Calculated properties

| formula | space group | system | functional | remark | surface energy γ [J/m²] |
|---|---|---|---|---|---|
| monoclinic V47PdN24 | Cm | (021) face | r2SCAN | - | 2.71 |
| chalcopyrite zinc tin diphosphide | I-42d | (101) face | r2SCAN+rVV10 | - | 0.94 |
| BeAl2GeN4 | I-42m | (213) surface | r2SCAN | may be polar | 3.05 |
| triclinic V7PdCu16Cs8Se32 | P1 | (1-11) face | r2SCAN+rVV10 | - | 0.23 |
| orthorhombic NiPrSi2 | Cmcm | (100) face, no spin | r2SCAN | - | 1.55 |
| monoclinic Au3F8 | P2_1/c | (100) face | r2SCAN+rVV10 | - | 0.24 |
| monoclinic SnPO3F (stannous monofluorophosphate) | P2_1/c | (010) face | r2SCAN+rVV10 | - | 0.18 |
| orthorhombic MoZrGe | Pnma | (112) face | r2SCAN | - | 2.11 |
| orthorhombic Sc3BO6 | Pnma | (100) face | r2SCAN | - | 1.49 |
| cubic In5La3O12 | Ia-3d | (211) face | r2SCAN | may be polar | 1.33 |
| cubic Ba4SiAs4 | P-43n | (100) face | r2SCAN+rVV10 | may be polar | 0.58 |
| triclinic Pt4Ni7 | P-1 | (01-2) face | r2SCAN | - | 1.96 |
| triclinic Ca20Ge9Si3O44 | P1 | (100) face | r2SCAN | - | 0.88 |
| tetragonal In7AgRb2 | P4mm | (111) face | r2SCAN | - | 0.49 |
| monoclinic Zn2CdS3 | Cc | (33-1) face | r2SCAN | - | 0.51 |
| hexagonal NiV3Zr2 | P6_3/mmc | (10-10) face | r2SCAN | - | 2.15 |
| Pd6Au5Bi | Immm | (001) surface | RPBE | - | 0.83 |
| 1T-rhodium ditelluride | P-3m1 | (0001) face | r2SCAN+D4 | - | 0.38 |
| cubic ZnIrNb | F-43m | (210) face | r2SCAN | - | 1.25 |
| Pd3Pb | Pm-3m | (110) surface | r2SCAN | - | 1.28 |
| monoclinic Sn2AgSb3 | Cc | (20-1) face | r2SCAN+rVV10 | - | 0.61 |
| Zr2Ti3Ge4 | Pnma | (031) surface | r2SCAN | - | 1.95 |
| BaGa2I6 | R3 | (0001) surface | r2SCAN+rVV10 | - | 0.09 |
| monoclinic MoCa2O5 | C2 | (010) face | r2SCAN | may be polar | 0.81 |
| wurtzite-stannite CZGeS | Pmn2_1 | (120) face | r2SCAN+rVV10 | - | 0.50 |
| Zr2Ni2Si3 | Cmcm | (112) surface, no spin | r2SCAN | - | 1.63 |
| orthorhombic ordered Hg0.75Cd0.25Se | Pmn2_1 | (230) face | r2SCAN+rVV10 | - | 0.30 |
| triclinic I3Br | P-1 | (100) face | r2SCAN+rVV10 | - | 0.13 |
| orthorhombic GaIr2La2 | Cmce | (021) face | r2SCAN | - | 0.98 |
| cubic Nb3Te | Pm-3n | (221) face | r2SCAN+rVV10 | - | 2.11 |
| tetragonal PtNdSi | I4_1md | (112) face | r2SCAN | - | 1.23 |
| tetragonal Be7Mg8GeTe16 | I-4 | (101) face | r2SCAN | may be polar | 0.42 |